DFT results

ordered MgS0.6Se0.4 (space group #8), -1.2% biaxial strain in the (001) plane | DFT-r2SCAN | computed bandgap: 3.52 eV